Simulation summary

Crystal  System  Functional  Remark  Result
interfacial Ag in the Cu(111)/Ta-TaN(0001) coincidence interface (Ta-terminated TaN, WC structure type)  interfacial solute density of one atom per 0.66 nm², 4:3 surface cells in coincidence at 30°, TaN side strained by -0.6% and -0.6%  DFT-r2SCAN  this method missed its lab check; an idealized interface, with no sites tried inside the TaN; the host has moments that may be an artifact; the conductor would break within itself first  Rice-Wang change in the work of separation per solute atom (negative if embrittling) (solute on the TaN fracture surface) -0.89 eV; change in the work of separation per area (solute on the TaN fracture surface) -0.21 J/m²
amorphous phase of In-Ga-Zn-O with 3:1:2 cation stoichiometry  O atom (bonded to 3 In; 3.93 Å from the defect) at an O vacancy holding one H (charge -1; as H on metal; the missing O was bonded to 4 In; nearest metals In at 1.9 Å, In at 2.0 Å, In at 2.3 Å, In at 2.3 Å and Ga at 3.5 Å)  DFT-r2SCAN  such values missed their lab check; a learned potential made the glass; metals trap two of the electrons, and in HSE06 such forms are almost never as stable as charge +1  quadrupole coupling C_Q of ¹⁷O 5.34 MHz; field-gradient asymmetry η 0.45